Computed values

the aqueous cleavage of the Si-N bond of Si(OSiH3)2(NH2)-NHSiH3 (a cluster model of silicon oxynitride) by HF with H3O⁺ (3 further explicit waters, etchant at 1 mol/L, its parts already together, associative path) was studied in r2SCAN-D4/SMD//B3LYP-D4 (remark: this method missed its lab check; probably overstates the barrier, as another protonated group would leave first; another path, with a much lower barrier, may be taken instead; ωB97M-V's Si-N barriers are far below those from measured etch rates), where its free energy of activation ΔG_act (25 °C, max. rise from reactants or any prior minimum) equals 28.9 kJ mol⁻¹ and its log10 of the pseudo-first-order Eyring rate constant per bond in s⁻¹ at 25 °C and 1 mol/L preassociated etchant equals 7.7.